According to DFT-r2SCAN, orthorhombic ZnAsP in I2_12_12_1 has a volume of 20.0 Å³/atom. At the PET-MAD-S 1.6 (machine-learned potential) level, monoclinic PdPt in C2/m shows a lowest optical phonon at the zone centre (negative if imaginary) of 87.33 cm⁻¹. According to DFT-PBEsol, cubic Pt4ZnGa3Ge4 in P-43m has an energy of formation of -0.47 eV/atom. According to r2SCAN+D3(BJ), orthorhombic ReMoS4 in Amm2 has a lowest optical phonon at the zone centre (negative if imaginary) of 134.5 cm⁻¹. According to DFT-r2SCAN, tetragonal AgCuSn2 in P4/mmm has a volume of 20.1 Å³/atom. According to Hartree-Fock, tetragonal CsNa2TaS4 in I-42m has a shear modulus (Hill average) of 9.17 GPa, a Young's modulus (Hill average) of 23.55 GPa, an elastic constant C11 of 37.01 GPa, an elastic constant C12 of 15.21 GPa, an elastic constant C13 of 11.66 GPa and an elastic constant C33 of 21.05 GPa. At the DFT-PBEsol level, InGa3S2Se4 in Cm shows a static permittivity of 8.6. At the HISS level, Cs2HgSiSe4 in I-42m shows a mean electron mass of 0.34 m_e.